DFT results

ordered Y₃PtTe₁.₅S₀.₅ (C2/m, No. 12); r2SCAN+rVV10; field gradient Vzz (S) 1.19 ×10²¹ V/m²; field gradient's asymmetry (S) 0.04; quadrupole coupling size (S) 2.00 MHz; highest NQR line (S) 1.00 MHz
K3Pm3NpS8 (R-3m); r2SCAN+rVV10; field gradient Vzz (K) -1.50 ×10²¹ V/m²; field gradient's asymmetry (K) 0.19; quadrupole coupling size (K) 2.19 MHz; highest NQR line (K) 1.10 MHz
Cu₃Ba₄O₆Se (Im3̄m, No. 229); r2SCAN meta-GGA; field gradient Vzz (Se) 0.00 ×10²¹ V/m²
InPd₃Ti (C2/m, No. 12); r2SCAN meta-GGA; field gradient Vzz (Ti) 0.76 ×10²¹ V/m²; field gradient's asymmetry (Ti) 0.54; quadrupole coupling size (Ti) 4.53 MHz; highest NQR line (Ti) 0.941 MHz; field gradient Vzz (In) -4.19 ×10²¹ V/m²; field gradient's asymmetry (In) 0.64
CuVSi₂ (P4/nmm, No. 129); r2SCAN meta-GGA; field gradient Vzz (V) -2.73 ×10²¹ V/m²; field gradient's asymmetry (V) 0.00; quadrupole coupling size (V) 3.43 MHz; highest NQR line (V) 0.736 MHz; field gradient Vzz (Cu) 1.87 ×10²¹ V/m²; field gradient's asymmetry (Cu) 0.00
Ta2FeAl3 (P63/mmc); r2SCAN meta-GGA; field gradient Vzz (Al) -1.20 ×10²¹ V/m²; field gradient's asymmetry (Al) 0.13; quadrupole coupling size (Al) 4.24 MHz; highest NQR line (Al) 1.27 MHz
LiPaCSe (R-3m); r2SCAN meta-GGA; field gradient Vzz (Li) 0.035 ×10²¹ V/m²; field gradient's asymmetry (Li) 0.00; quadrupole coupling size (Li) 0.034 MHz; highest NQR line (Li) 0.017 MHz; field gradient Vzz (C) -0.23 ×10²¹ V/m²; field gradient's asymmetry (C) 0.00
LaBaAsO (Pmc2₁, No. 26); r2SCAN+rVV10; field gradient Vzz (O) -0.65 ×10²¹ V/m²; field gradient's asymmetry (O) 0.08; quadrupole coupling size (O) 0.402 MHz; highest NQR line (O) 0.120 MHz